Cs3GeTe3 (No. 15) | r2SCAN's bands fitted to HSE06's (with spin-orbit coupling) | Eg used (HSE06+SOC, < 0 for band overlap) 1.80 eV
HfTeS (No. 12), temperature: 300, bands: hse06, doping: 20 | r2SCAN's bands fitted to HSE06's (with spin-orbit coupling) | Eg used (HSE06+SOC, < 0 for band overlap) -0.09 eV
marcasite-type ruthenium diphosphide, temperature: 600, bands: hse06, doping: 21 | r2SCAN's bands fitted to HSE06's (with spin-orbit coupling) | Eg used (HSE06+SOC, < 0 for band overlap) 1.05 eV
Li3Ta3W2Fe5Ge5 (C2) | r2SCAN's bands fitted to HSE06's (with spin-orbit coupling) | Eg used (HSE06+SOC, < 0 for band overlap) 1.13 eV
Ba3Ge4As6 (C2/m), temperature: 300, bands: hse06, doping: 19 | r2SCAN's bands fitted to HSE06's (with spin-orbit coupling) | Eg used (HSE06+SOC, < 0 for band overlap) 1.34 eV
Cu2MoO4 (No. 13), temperature: 900, bands: hse06, doping: 19 | r2SCAN's bands fitted to HSE06's (with spin-orbit coupling) | Eg used (HSE06+SOC, < 0 for band overlap) 2.13 eV
CaTe2 (No. 205), temperature: 600, bands: hse06, doping: 21 | r2SCAN's bands fitted to HSE06's (with spin-orbit coupling) | Eg used (HSE06+SOC, < 0 for band overlap) 2.46 eV
Cs4AuCl3 (No. 229), temperature: 600, bands: hse06, doping: 21 | r2SCAN's bands fitted to HSE06's (with spin-orbit coupling) | Eg used (HSE06+SOC, < 0 for band overlap) 3.48 eV
Cu2CdSiS4 (Pc) | r2SCAN's bands fitted to HSE06's (with spin-orbit coupling) | Eg used (HSE06+SOC, < 0 for band overlap) 2.54 eV
RuS2 (Pnnm), temperature: 600, bands: hse06, doping: 21 | r2SCAN's bands fitted to HSE06's (with spin-orbit coupling) | Eg used (HSE06+SOC, < 0 for band overlap) 1.67 eV
BaSrO2 (R-3m), temperature: 600, bands: hse06, doping: 21 | r2SCAN's bands fitted to HSE06's (with spin-orbit coupling) | Eg used (HSE06+SOC, < 0 for band overlap) 3.94 eV
HfTeSe (No. 156), temperature: 300, bands: hse06, doping: 20 | r2SCAN's bands fitted to HSE06's (with spin-orbit coupling) | Eg used (HSE06+SOC, < 0 for band overlap) 0.12 eV
lithium nitride (No. 225), temperature: 600, bands: hse06, doping: 21 | r2SCAN's bands fitted to HSE06's (with spin-orbit coupling) | Eg used (HSE06+SOC, < 0 for band overlap) 4.93 eV
CdSb2 (No. 98), temperature: 600, bands: hse06, doping: 19 | r2SCAN's bands fitted to HSE06's (with spin-orbit coupling) | Eg used (HSE06+SOC, < 0 for band overlap) 0.33 eV
RbSn3Sb3 (No. 62), temperature: 900, bands: hse06, doping: 19 | r2SCAN's bands fitted to HSE06's (with spin-orbit coupling) | Eg used (HSE06+SOC, < 0 for band overlap) 0.82 eV
tungsten tetraboride (No. 194), temperature: 600, bands: hse06, doping: 20 | r2SCAN's bands fitted to HSE06's (with spin-orbit coupling) | Eg used (HSE06+SOC, < 0 for band overlap) -0.92 eV